Simulation summary

Q: What does r2SCAN give for NiIr₄Si₂ (space group R3̄m, No. 166)?
A: The unit-cell parameter a is 4.054 Å, the c is 19.97 Å, the ρ is 15.49 g/cm^3, the avg. NN distance rNN is 2.442 Å, the minimum first-shell coordination distance d_min of Ni is 2.481 Å and the maximum first-shell bond length around nickel is 2.497 Å.

Task: estimate the HSE06 result for LiFeF6 (space group R-3).
Answer: unit-cell parameter a 5.105 Å, c 13.12 Å, ρ 2.974 g/cm^3, avg. NN distance rNN 1.779 Å, minimum first-shell coordination distance d_min of F 1.740 Å and maximum first-shell bond length around fluorine 1.740 Å

Q: What does r2SCAN give for ordered AgAlSe₁.₅Te₀.₅ (space group C2, No. 5) (ε_biax = -1% in the (001) plane)?
A: The unit-cell parameter a is 12.52 Å, the unit-cell parameter b is 5.982 Å, the c is 6.225 Å, the ρ is 5.095 g/cm^3, the avg. NN distance rNN is 2.488 Å and the minimum first-shell coordination distance d_min of Al is 2.396 Å.

Q: What does HSE06 give for ordered Cd₀.₄Zn₀.₆S₀.₄Se₀.₆ (space group R3m, No. 160)?
A: The unit-cell parameter a is 4.071 Å, the c is 50.28 Å, the ρ is 4.983 g/cm^3, the avg. NN distance rNN is 2.456 Å, the minimum first-shell coordination distance d_min of Cd is 2.524 Å and the maximum first-shell bond length around cadmium is 2.640 Å.

Task: estimate the HSE06 result for CsPSSe₂ (space group Immm, No. 71).
Answer: unit-cell parameter a 7.536 Å, unit-cell parameter b 9.635 Å, c 9.892 Å, ρ 3.273 g/cm^3 and avg. NN distance rNN 2.474 Å

Q: What does HSE06 give for Ag₂SrTe₂ (space group P3̄m1, No. 164)?
A: The unit-cell parameter a is 4.712 Å, the c is 7.698 Å, the ρ is 6.265 g/cm^3 and the avg. NN distance rNN is 2.978 Å.

Q: What does r2SCAN give for AlGa₃BAs₅ (space group Imm2, No. 44)?
A: The unit-cell parameter a is 3.864 Å, the unit-cell parameter b is 3.874 Å, the c is 27.90 Å, the ρ is 4.943 g/cm^3 and the avg. NN distance rNN is 2.366 Å.

Task: estimate the r2SCAN result for BeInAlTeSe3 (space group P1).
Answer: unit-cell parameter a 5.737 Å, unit-cell parameter b 5.771 Å, c 6.730 Å, ρ 4.704 g/cm^3, avg. NN distance rNN 2.360 Å and minimum first-shell coordination distance d_min of Se 2.255 Å